orthorhombic TaWMo₂Se₈ (space group Pmm2, #25) by GFN1-xTB (tight binding) => DOS near E_F (about ±0.4 eV) 0.294 states/eV per atom
orthorhombic IrRh₂Al₃ (space group Cmmm, #65), point defect Rh(Al)⁰ (next to 2 Ir and 6 Rh), 24-site supercell by r²SCAN => DOS near E_F (about ±0.4 eV) 0.337 states/eV per atom
hexagonal MoTaS₄ (space group P6̄m2, #187), point defect Taᵢ⁰, 24-site supercell by PBE+D3(BJ) (remark: doubtful: the average over energy may be far from the value at the Fermi level itself, and can even change the other way) => DOS near E_F (about ±0.4 eV) 0.285 states/eV per atom
rhombohedral ordered Zr₀.₂Ti₀.₈N (space group R3̄m, #166), point defect B(N) (site 1 of 3), 20% B substitution by PBE => DOS near E_F (about ±0.4 eV) 0.370 states/eV per atom
trigonal TiTaAlC (space group P3̄m1, #164), point defect Mo(Ti), on 1 of 8 sublattice sites by r²SCAN => DOS near E_F (about ±0.4 eV) 0.339 states/eV per atom
hexagonal rhenium diboride by r2SCAN+SOC => DOS near E_F (about ±0.4 eV) 0.214 states/eV per atom
fcc aluminum, point defect Cᵢ⁰, 36-site supercell by PBEsol => DOS near E_F (about ±0.4 eV) 0.411 states/eV per atom
tetragonal ThRh₂Si₂ (space group I4/mmm, #139) by r²SCAN => DOS near E_F (about ±0.4 eV) 0.496 states/eV per atom
zincblende Sn₀.₅Ge₀.₅, point defect Sn(Ge)⁰, 32-site supercell by LAK => DOS near E_F (about ±0.4 eV) 0.036 states/eV per atom
trigonal Co₂Ta₅NbS₁₂ (space group P321, #150) by PBE => DOS near E_F (about ±0.4 eV) 0.469 states/eV per atom
tetragonal Co₂NiSi₆ (space group I4/mmm, #139) by LDA => DOS near E_F (about ±0.4 eV) 0.258 states/eV per atom
orthorhombic WSiGe (space group Pmmn, #59) by r²SCAN => DOS near E_F (about ±0.4 eV) 0.164 states/eV per atom
hexagonal zirconium monoxide by PBE => DOS near E_F (about ±0.4 eV) 0.095 states/eV per atom
1T-tantalum disulfide (space group P3̄m1, #164), point defect Bi(Ta), 25% Bi substitution by r2SCAN+D3(BJ) => DOS near E_F (about ±0.4 eV) 0.330 states/eV per atom
D019 Sc₃In, point defect Pb(In), 16.7% Pb substitution by PBEsol (remark: doubtful) => DOS near E_F (about ±0.4 eV) 1.431 states/eV per atom
trigonal SnSi₄C₃Ge₂ (space group P3m1, #156) by PBEsol => DOS near E_F (about ±0.4 eV) 0.169 states/eV per atom